DFT results

## monoclinic Li3 O5 V2 (space group C2/m, #12)
r2SCAN+U results
E_form: -2.46 eV atom⁻¹

## K3CrOF5 (space group P-1)
r2SCAN+U results
E_form: -2.80 eV atom⁻¹

## Chevrel LiMo6S8
DFT-r2SCAN results
E_form: -0.88 eV atom⁻¹

## monoclinic Cu2 K1 La1 Sb2 (space group C2/m, #12)
DFT (LDA) results
E_form: -0.55 eV atom⁻¹

## trigonal Cu1 F6 K2 Mo1 (space group P-3m1, #164)
r2SCANh results
E_form: -2.48 eV atom⁻¹

## cubic Cl6 Co1 Cr1 Cs1 (space group F-43m, #216)
r2SCAN+U results
E_form: -1.36 eV atom⁻¹

## hexagonal Al5 Ba3 (space group P63/mmc, #194)
DFT-r2SCAN results
E_form: -0.29 eV atom⁻¹

## orthorhombic Sb2 Sr2 Zn1 (space group Ibam, #72)
DFT-PBE results
E_form: -0.85 eV atom⁻¹

## CsCl-type CeTl
DFT-r2SCAN results
E_form: -0.42 eV atom⁻¹

## LiFe3N (space group Pm-3m)
DFT-r2SCAN results
E_form: -0.01 eV atom⁻¹

## TiCrH4 (space group I41/amd)
DFT-r2SCAN results
E_form: -0.27 eV atom⁻¹

## orthorhombic La1 O11 Sr2 Ta3 (space group Immm, #71)
DFT-r2SCAN results
E_form: -3.37 eV atom⁻¹